Computed values

Calculations on a C atom (bonded to O and 2 C) of intact adsorbed acetylacetone (enol) on bare a-Al$_2$O$_3$ (adsorbed at an areal density of 0.90/nm²) with HSE06 ΔSCF on r²SCAN+rVV10 geometries (remark: not checked against measurements; one small patch, and a learned potential made the glass; at best metastable, as a reacted form is lower) yield a C 1s XPS chemical shift with respect to the C atom of gaseous acetylacetone that is bonded to O and 2 C and lies 1.31, 1.38 and 1.49 Å from its non-hydrogen neighbours of -0.63 eV.